AlSbSiO$_6$ (space group P4$_2$nm); r²SCAN+rVV10; density: 5.43 g/cm³; energy above competing phases: 47 meV/atom; cohesive energy: 5.72 eV/atom